Calculated properties

Lu2PoS2 [No. 71] / r2SCAN+rVV10 shifted to the HSE06 gap / calculated onset above band gap 0.36 eV / onset of direct absorption at 10 per μm 2.61 eV / direct absorption at 589 nm 0.00 per μm / efficiency of an ideal solar cell 0.5 μm thick by direct absorption 11.7 %